Q: What does DFT (r2SCAN) give for antifluorite potassium selenide (temperature: 600, doping: 21)?
A: The peak power factor with electrons at 600 K for 10 fs along the best axis is 6.7 μW/(cm K²), the conductivity mass with 10²¹ holes per cm³ at 600 K is 33.28 mₑ, the complexity factor with 10²¹ holes per cm³ at 600 K is 0.1 and the peak power factor with holes at 600 K for 10 fs along the best axis is 6.2 μW/(cm K²).

Task: estimate the DFT (r2SCAN) result for cubic KAg3TiSe4 (space group P-43m, cubic).
Answer: peak power factor with electrons at 600 K for 10 fs along the best axis 19.1 μW/(cm K²), peak power factor with holes at 600 K for 10 fs along the best axis 36.8 μW/(cm K²), conductivity mass with 10²¹ electrons per cm³ at 600 K 3.43 mₑ, conductivity mass with 10²¹ holes per cm³ at 600 K 1.03 mₑ and complexity factor with 10²¹ electrons per cm³ at 600 K 0.8

Q: What does DFT (r2SCAN) give for Cs3VSe4 (space group I-43m)?
A: The peak power factor with electrons at 600 K for 10 fs along the best axis is 17.8 μW/(cm K²), the peak power factor with holes at 600 K for 10 fs along the best axis is 13.2 μW/(cm K²), the conductivity mass with 10²¹ electrons per cm³ at 600 K is 2.27 mₑ, the conductivity mass with 10²¹ holes per cm³ at 600 K is 4.51 mₑ, the complexity factor with 10²¹ electrons per cm³ at 600 K is 0.8 and the complexity factor with 10²¹ holes per cm³ at 600 K is 0.5.